DFT results

Al6Rh5Ru in Immm, (001) face, 12.6 Å thick film by MGGAC → theoretical energy gap 0.00 eV